ordered CaTe0.25Se0.75 [#166] was studied in r2SCAN meta-GGA, where its volume equals 28 Å³ per atom. rubidium tetrafluoroaurate (RbAuF4) [#71] was studied in r²SCAN+D3(BJ)-ATM, where its highest zone-centre vibration of the computed cell equals 593.0 cm⁻¹. cesium cadmium phosphide (CsCdP) [#129] was studied in PET-OMat-S+D3(BJ) (machine-learned potential) (remark: without LO-TO splitting), where its highest zone-center phonon frequency equals 241 cm⁻¹. Within r²SCAN+rVV10, nickel platinum fluoride (NiPtF6) [#148] (biaxially strained by -1.5% in the (10-10) plane) is found to have a net magnetic moment of 0.2 μB per atom. Experimentally, unstrained NiPtF6 (LiSbF6 type, R-3) has a saturation moment per atom of 0.136 μB (4.2 K, magnetization vs 1/H). Within HSE06 hybrid DFT, yttrium scandium gallium nitride (YScGaN3) [#156] is found to have a computed band gap of 1.8 eV. rhenium molybdenum sulfide (ReMoS4) [#38] was studied in HSE06+D3(BJ), where its density of states within about 0.2 eV of the Fermi level equals 0.349 states/eV per atom. Within r²SCAN+rVV10, bismuth niobate (BiNbO4) [#36] is found to have a computed band gap of 2.8 eV. As measured, BiNbO4 (phase not stated) has a band gap of 3.5 eV. Within r2SCAN meta-GGA, Sr2BiSbO6 [R-3] (at 2 GPa) is found to have a change in volume of -1.464 %.